Calculated properties

Compound, Symmetry, System, Theory, Result
KFe2As2, I4/mmm, "+1% uniaxial strain along [100], other dimensions held", DFT (PBEsol), total magnetic moment per atom 0.3 Bohr magnetons per atom
ordered ZnS0.5Se0.5, "P63mc, #186", -, PET-MAD-S 1.6 (machine-learned potential), mean atomic volume 21 Å^3/atom